Simulation summary

Q: What does HSE06 give for La2NH3 in C2/m?
A: The calculated bandgap energy is 2.4 eV.

Task: estimate the HSE06 result for cubic RuRhGaSn in F-43m, no. 216.
Answer: calculated bandgap energy 0.0 eV

Task: estimate the HSE06 result for rhombohedral La2ZnFeO6 in R-3, no. 148.
Answer: calculated bandgap energy 0.0 eV

Q: What does r2SCAN+U give for Li4NiSeO6 in C2?
A: The calculated bandgap energy is 2.7 eV.

Q: What does HSE06 give for Ba3Sr2CaS6 in C2/m?
A: The calculated bandgap energy is 3.1 eV.

Task: estimate the HSE06 result for Rb2Pt(OH)6 in P-3.
Answer: calculated bandgap energy 4.7 eV

Q: What does HSE06 give for orthorhombic Mg5Ir6Si in Immm, no. 71?
A: The calculated bandgap energy is 0.0 eV.

Q: What does HSE06 give for monoclinic K4Ta2O7 in C2/m, no. 12?
A: The calculated bandgap energy is 5.3 eV.

Q: What does HSE06 give for triclinic Sr17Ge6N14 in P-1, no. 2?
A: The calculated bandgap energy is 0.6 eV.

Q: What does HSE06 give for cubic Tm2Ru2O7 in Fd-3m, no. 227 (remark: 4f levels left out)?
A: The calculated bandgap energy is 1.6 eV.

Q: What does r2SCAN give for rhombohedral V2RhC in R3m, no. 160?
A: The calculated bandgap energy is 0.0 eV.

Task: estimate the HSE06 result for KVCl4 in I41/amd.
Answer: calculated bandgap energy 3.4 eV